Calculated properties

At the DFT (PBEsol) level, InAl2Sb3 (Imm2) (+1.5% shear strain between [010] and [100]) (remark: without LO-TO splitting) shows a highest Γ-point phonon frequency of 307 cm-1.